According to PBEsol, MnFe5Pd2 (#47) (-2% biaxial strain in the (001) plane) has a magnetic moment of 2.19 μB per atom.